ZrCu$_{2}$K$_{2}$Te$_{4}$ (#42), (100) facet
functional: r2SCAN+rVV10
ionization potential: 3.74 eV

Al$_{5}$Ti$_{2}$Hf (#139)
functional: r2SCAN
elongation of the equilibrium crystal habit: 1.04
particle flatness (Wulff model): 1
Wulff-shape surface energy Σγ_hkl A$_{hkl}$/ΣA_hkl: 1.81 J/m2
energy of formation of a 5 nm nanocrystal: -0.227 eV atom⁻¹
equilibrium morphology sphericity: 0.94